Simulation summary

crystal	symmetry	theory	length of lattice vector a [angstrom]	c-axis length [angstrom]
tetragonal intermetallic AuAgIn4	P4/mmm, no. 123	DFT (r2SCAN)	4.666	6.569
ZrNbRh6	P63/mmc	DFT (r2SCAN)	5.525	8.955